Simulation summary

An I$_\text{Se}$ center (site 2 of 3) in a sheet of W$_2$Mo$_2$S$_5$Se$_3$ (16.7% I) was studied in PBEsol (remark: doubtful), where its electron affinity equals 3.69 eV.

When AlN (P63mc) is measured, the ionisation energy is 9.5 eV (air-exposed epitaxial film, unchanged after sputter and anneal, synchrotron ARUPS). Within HSE06@PBE, a (11$\bar{2}$0)-oriented wurtzite aluminum nitride surface [P6$_3$mc, #186] (9.4 Å film) is found to have an ionization potential of 6.76 eV.